Calculated properties

Pm-3n V₃Sn(100) grown on Cmcm ScGe(001) by r2SCAN+rVV10 → work per unit area to separate the interface into two free surfaces 2.86 J m-2, shortest distance across the interface 2.41 angstrom, interfacial contact potential -0.03 eV
P42/nmc ZrO2(100) on P-3m1 CaZn2P2(0001) by r2SCAN+rVV10 → work per unit area to separate the interface into two free surfaces 1.23 J m-2, shortest distance across the interface 2.04 angstrom, interface dipole -1.26 eV
F-43m BeS(110) grown on C2/c Nb₂O₅(100) by r2SCAN+rVV10 → work per unit area to separate the interface into two free surfaces 1.23 J m-2, shortest distance across the interface 1.60 angstrom, interface dipole 0.69 eV
Pbca PdS2(001) on Cmce Bi2TeO6(010) by r2SCAN+rVV10 → work per unit area to separate the interface into two free surfaces 0.45 J m-2, shortest distance across the interface 2.78 angstrom, interface dipole -0.88 eV